DFT results

A Zn atom (bonded to 3 O and 1 H; to 4 O without the defect; 1.74 Å from the defect) at an O vacancy holding one H (charge +1; as H on metal; the missing O was bonded to 1 Ga and 2 Zn; nearest metals Ga at 1.9 Å, Zn at 2.1 Å, Zn at 2.2 Å, Zn at 3.0 Å and Ga at 3.0 Å) in a-InGaZnO$_{4}$ at a low density of 5.24 g/cm³ was studied in r2SCAN (remark: such values missed their lab check; a learned potential made the glass; includes a lasting rearrangement of the glass), where its ⁶⁷Zn quadrupolar coupling constant C_Q equals -25.6 MHz and its asymmetry parameter of the nuclear quadrupole interaction equals 0.20.
A Zn atom (bonded to 4 O at 1.87 to 2.11 Å) in a-In–Ga–Zn–O with cation ratio In:Ga:Zn = 1:3:6 (pristine, quenched model 4) was studied in LAK on r²SCAN geometries (remark: such values missed their lab check; a learned potential made the glass), where its ⁶⁷Zn quadrupolar coupling constant C_Q equals -30.0 MHz.
Within LAK on r²SCAN geometries, a Zn atom (bonded to 4 O; 2.50 Å from the defect) at an O vacancy holding two H (charge +2; as one H on metal and a hydroxyl; the missing O was bonded to 1 In and 3 Zn; nearest metals Zn at 1.9 Å, Zn at 2.0 Å, Zn at 2.4 Å, In at 2.6 Å and Ga at 3.1 Å) in a-In–Ga–Zn–O with cation ratio In:Ga:Zn = 1:1:4 (remark: such values missed their lab check; a learned potential made the glass) is found to have a ⁶⁷Zn quadrupolar coupling constant C_Q of -20.2 MHz.
Within r2SCAN, a Zn atom (bonded to 4 O; to 5 O without the defect; 2.41 Å from the defect) at an O vacancy (charge +2; the missing O was bonded to 4 Zn; nearest metals Zn at 2.0 Å, Zn at 2.4 Å, Zn at 2.4 Å, Zn at 2.5 Å and Zn at 3.2 Å) in amorphous In-Zn-O with In:Zn = 1:5 (remark: such values missed their lab check; a learned potential made the glass; includes a lasting rearrangement of the glass) is found to have a ⁶⁷Zn quadrupolar coupling constant C_Q of 22.5 MHz and an asymmetry parameter of the nuclear quadrupole interaction of 0.59.
Within r2SCAN, a Zn atom (with a share of the trapped electrons; neighbours O at 2.01, 2.05 and 2.05 Å; nearest metal Zn at 2.45 Å; 4.82 Å from the defect) at interstitial H (charge -1; as a hydroxyl; nearest metals Zn at 2.3 Å, Zn at 2.5 Å, Zn at 2.6 Å, In at 2.7 Å and Zn at 3.0 Å) in amorphous In-Zn-O with In:Zn = 1:3 (remark: such values missed their lab check; a learned potential made the glass; it may ionize in a larger cell; metals trap two of the electrons, and in HSE06 such forms are almost never as stable as charge +1) is found to have a ⁶⁷Zn quadrupolar coupling constant C_Q of -10.6 MHz and an asymmetry parameter of the nuclear quadrupole interaction of 0.27.
Within r2SCAN, a Zn atom (neighbours O at 1.92, 2.01, 2.05, 2.12 and 2.32 Å; nearest metal Zn at 3.03 Å; 2.64 Å from the defect) at interstitial H (charge +1; as a hydroxyl; nearest metals Zn at 2.3 Å, Zn at 2.6 Å, Zn at 2.7 Å, In at 2.8 Å and In at 2.8 Å) in a-In–Ga–Zn–O with cation ratio In:Ga:Zn = 4:2:3 (remark: such values missed their lab check; a learned potential made the glass) is found to have a ⁶⁷Zn quadrupolar coupling constant C_Q of 40.7 MHz and an asymmetry parameter of the nuclear quadrupole interaction of 0.47.
A Zn atom (bonded to 5 O at 1.97 to 2.23 Å) in a-In–Ga–Zn–O with cation ratio In:Ga:Zn = 2:1:3 (pristine, quenched model 2) was studied in r2SCAN (remark: such values missed their lab check; a learned potential made the glass), where its ⁶⁷Zn quadrupolar coupling constant C_Q equals 14.3 MHz and its asymmetry parameter of the nuclear quadrupole interaction equals 0.48.
Within HSE06 on r²SCAN geometries, a Zn atom (bonded to 4 O at 1.88 to 2.23 Å) in amorphous Ga-Zn-O with Ga:Zn = 1:5 (pristine, quenched model 2) (remark: such values missed their lab check; a learned potential made the glass) is found to have a ⁶⁷Zn quadrupolar coupling constant C_Q of -31.9 MHz.
A Zn atom (bonded to 4 O; 2.96 Å from the defect) at interstitial H (charge +1; as a hydroxyl; nearest metals Zn at 2.4 Å, In at 2.7 Å, Ga at 2.8 Å, In at 2.8 Å and Zn at 3.0 Å) in a-In–Ga–Zn–O with cation ratio In:Ga:Zn = 5:1:3 was studied in HSE06 on r²SCAN geometries (remark: such values missed their lab check; a learned potential made the glass), where its ⁶⁷Zn quadrupolar coupling constant C_Q equals 17.6 MHz.
Within LAK on r²SCAN geometries, a Zn atom (bonded to 4 O at 1.94 to 2.02 Å) (the higher in coupling of 2 such) in a-In–Ga–Zn–O with cation ratio In:Ga:Zn = 5:1:6 (pristine, quenched model 2) (remark: such values missed their lab check; a learned potential made the glass) is found to have a ⁶⁷Zn quadrupolar coupling constant C_Q of 31.4 MHz.